We ran DFT-HSE06 on a vacancy of In in InGaZnO4 in P2/m (Ga and Zn ordered in rows, charge 0, spin 1/2, on the In site with 6 O at a mean 2.19 Å, about C1 symmetry, nucleus: Ga with 4 O at 1.80 to 1.97 Å, 2.31 Å from the atom with the most spin) (remark: the state is in doubt) and found that its ⁶⁹Ga nuclear quadrupole coupling eQV_zz/h is 34.5 MHz, its quadrupole asymmetry parameter is 0.26, its site spin magnetisation (Voronoi-cell integration) is -0.002 electrons, its l = 0 projected spin population in the atom's PAW sphere is -0.001 electrons and its p-orbital spin population in the atom's PAW sphere is -0.001 electrons. We ran transition-state theory on rev-vdW-DF2//r2SCAN+rVV10 on the reaction [C2H3O2]* + MoOCl4 → Cl* + [C2H3O2]MoOCl3 at a full inhibitor layer of acetic acid (bound by AcOH + OH* → C2H3O2* + H2O; 3.4 per nm²) on amorphous SiO₂ with 4.1 OH per 100 Å² of surface (surface cell area 1.45 nm², p = 10 Pa) (remark: not checked against measurements; an unconfirmed saddle; one patch of a glass that a learned potential made; the slab has a lower form; with estimated vibrations) and found that its log10(net TOF / s⁻¹) at 250 °C, without competing reactions is -9.1, its log10(net TOF / s⁻¹) at 400 °C, without competing reactions is -7.3 and its log10(net TOF / s⁻¹) at 550 °C, without competing reactions is -6.2.